amorphous In-Ga-Zn oxide (In:Ga:Zn = 2:1:3), O atom (bonded to 1 In, 1 Ga and 2 Zn; 3.76 Å from the defect) at interstitial H (charge +1; as a hydroxyl; nearest metals In at 2.5 Å, In at 2.6 Å, Ga at 2.6 Å, Zn at 2.7 Å and In at 2.7 Å) by HSE06 on r2SCAN geometries (remark: such values missed their lab check; a learned potential made the glass) → ¹⁷O quadrupole coupling C_Q (eQV_zz/h) -2.20 MHz